compound  case  functional  remark  result
reduced-density amorphous InGaZnO4 (ρ = 5.53 g cm⁻³)  Zn atom (bonded to 4 O; 2.70 Å from the defect) at interstitial H (charge -1; as a hydroxyl; nearest metals In at 2.5 Å, In at 2.7 Å, Zn at 2.7 Å, In at 2.7 Å and In at 2.9 Å)  DFT (r2SCAN)  not checked against measurements; a learned potential made the glass; metals trap two of the electrons, and in HSE06 such forms are almost never as stable as charge +1; includes a lasting rearrangement of the glass; without the cell's charged background, about 0.2 eV higher per unit of positive charge; with the core hole its sign may differ  initial-state Zn 1s binding-energy shift (relative to its element's mean in the defect-free film) 0.13 eV; initial-state Zn 1s binding-energy shift (relative to the same atom without the defect) -0.14 eV
amorphous multicomponent oxide with In, Ga and Zn cations in a mole ratio of 2:1:1  Zn atom (bonded to 4 O; 3.07 Å from the defect) at interstitial H (charge -1; as a hydroxyl; nearest metals Zn at 2.5 Å, Ga at 2.8 Å, In at 2.8 Å, In at 3.0 Å and In at 3.0 Å)  DFT (r2SCAN)  not checked against measurements; a learned potential made the glass; it may ionize in a larger cell; metals trap two of the electrons, and in HSE06 such forms are almost never as stable as charge +1; without the cell's charged background, about 0.2 eV higher per unit of positive charge; with the core hole its sign may differ  initial-state Zn 1s binding-energy shift (relative to its element's mean in the defect-free film) 0.13 eV; initial-state Zn 1s binding-energy shift (relative to the same atom without the defect) -0.06 eV
amorphous In-Ga-Zn oxide (In:Ga:Zn = 1:3:6)  Zn atom (bonded to 5 O; 3.06 Å from the defect) at an O vacancy holding one H (charge +1; as H on metal; the missing O was bonded to 2 Ga and 2 Zn; nearest metals Ga at 1.8 Å, Ga at 2.3 Å, Zn at 2.3 Å, Zn at 2.5 Å and Zn at 3.2 Å)  DFT (r2SCAN)  not checked against measurements; a learned potential made the glass; without the cell's charged background, about 0.2 eV higher per unit of positive charge; with the core hole its sign may differ  initial-state Zn 1s binding-energy shift (relative to its element's mean in the defect-free film) -0.31 eV; initial-state Zn 1s binding-energy shift (relative to the same atom without the defect) -0.18 eV
amorphous In-Zn oxide (In:Zn = 1:3)  Zn atom (bonded to 4 O; 3.23 Å from the defect) at interstitial H (charge -1; as H on metal; nearest metals Zn at 1.7 Å, Zn at 1.7 Å, Zn at 2.6 Å, In at 3.0 Å and Zn at 3.1 Å)  DFT (r2SCAN)  not checked against measurements; a learned potential made the glass; usually not the lowest form at this charge; includes a lasting rearrangement of the glass; without the cell's charged background, about 0.2 eV higher per unit of positive charge; with the core hole its sign may differ  initial-state Zn 1s binding-energy shift (relative to its element's mean in the defect-free film) -0.05 eV; initial-state Zn 1s binding-energy shift (relative to the same atom without the defect) 0.27 eV
amorphous multicomponent oxide with In, Ga and Zn cations in a mole ratio of 4:2:3  Zn atom (bonded to 3 O and 1 H; to 4 O without the defect; 1.94 Å from the defect) at an O vacancy holding two H (charge +2; as one H on metal and a hydroxyl; the missing O was bonded to 1 In, 1 Ga and 2 Zn; nearest metals Ga at 1.8 Å, Zn at 2.1 Å, In at 2.5 Å, Zn at 2.9 Å and Zn at 3.5 Å)  DFT (r2SCAN)  not checked against measurements; a learned potential made the glass; without the cell's charged background, about 0.2 eV higher per unit of positive charge; with the core hole its sign may differ  initial-state Zn 1s binding-energy shift (relative to its element's mean in the defect-free film) 1.15 eV; initial-state Zn 1s binding-energy shift (relative to the same atom without the defect) 0.63 eV
amorphous In-Ga-Zn oxide (In:Ga:Zn = 2:1:2)  Zn atom (bonded to 4 O; 3.70 Å from the defect) at an O vacancy holding one H (charge +1; as H on metal; the missing O was bonded to 3 In and 1 Ga; nearest metals Ga at 1.8 Å, In at 2.4 Å, In at 2.5 Å, In at 2.5 Å and Ga at 3.6 Å)  DFT (r2SCAN)  not checked against measurements; a learned potential made the glass; without the cell's charged background, about 0.2 eV higher per unit of positive charge; with the core hole its sign may differ  initial-state Zn 1s binding-energy shift (relative to its element's mean in the defect-free film) 0.33 eV; initial-state Zn 1s binding-energy shift (relative to the same atom without the defect) -0.01 eV
amorphous multicomponent oxide with In, Ga and Zn cations in a mole ratio of 2:2:1  Zn atom (neighbours O at 1.99, 2.03, 2.05, 2.09 and 2.44 Å; nearest metal Zn at 2.97 Å), pristine, quenched model 6  DFT (r2SCAN)  not checked against measurements; a learned potential made the glass  initial-state Zn 1s binding-energy shift (relative to its element's mean in the defect-free film) 0.11 eV
amorphous In-Zn oxide (In:Zn = 1:5)  Zn atom (bonded to 4 O; to 5 O without the defect; 2.69 Å from the defect) at interstitial H (charge +1; as a hydroxyl; nearest metals Zn at 2.4 Å, Zn at 2.4 Å, Zn at 2.6 Å, Zn at 2.7 Å and Zn at 2.7 Å)  DFT (r2SCAN)  not checked against measurements; a learned potential made the glass; without the cell's charged background, about 0.2 eV higher per unit of positive charge; with the core hole its sign may differ  initial-state Zn 1s binding-energy shift (relative to its element's mean in the defect-free film) -0.01 eV; initial-state Zn 1s binding-energy shift (relative to the same atom without the defect) 0.34 eV
amorphous indium-zinc oxide (1:2 In:Zn)  Zn atom (bonded to 4 O; 3.68 Å from the defect) at interstitial H (charge -1; as a hydroxyl; nearest metals Zn at 2.5 Å, Zn at 2.5 Å, In at 2.5 Å, Zn at 2.6 Å and Zn at 2.8 Å)  DFT (r2SCAN)  not checked against measurements; a learned potential made the glass; metals trap two of the electrons, and in HSE06 such forms are almost never as stable as charge +1; without the cell's charged background, about 0.2 eV higher per unit of positive charge; with the core hole its sign may differ  initial-state Zn 1s binding-energy shift (relative to its element's mean in the defect-free film) 0.36 eV; initial-state Zn 1s binding-energy shift (relative to the same atom without the defect) 0.17 eV
amorphous multicomponent oxide with In, Ga and Zn cations in a mole ratio of 1:1:4  Zn atom (bonded to 4 O; 3.90 Å from the defect) at an O vacancy (charge 0; the missing O was bonded to 4 Zn; nearest metals Zn at 1.7 Å, Zn at 1.8 Å, Zn at 2.0 Å, Zn at 2.1 Å and Zn at 2.8 Å)  DFT (r2SCAN)  not checked against measurements; a learned potential made the glass; with the core hole its sign may differ  initial-state Zn 1s binding-energy shift (relative to its element's mean in the defect-free film) -0.34 eV; initial-state Zn 1s binding-energy shift (relative to the same atom without the defect) 0.01 eV